| compound | system | theory | remark | Ru-O bond length in the transition state (breaking bond) [Å] | C–O distance in the transition state, forming bond [Å] | rigid-slab imaginary frequency at the first-order saddle point, given as a positive number [1/cm] | Bader charge on the adsorbate in the transition state (net) [e] | zero-point energy correction to the forward activation energy [eV] |
|---|---|---|---|---|---|---|---|---|
| step Ru(CO)4* + O* → Ru(CO)3* + CO2* on Ru(0001) with a preadsorbed O coverage of 5.0 nm⁻² | 1.59 nm² cell | rev-vdW-DF2 | the barrier may be too low, as DFT didn't follow the whole path; DFT didn't follow the whole path | 2.72 | 1.87 | 440 | -1.15 | -0.03 |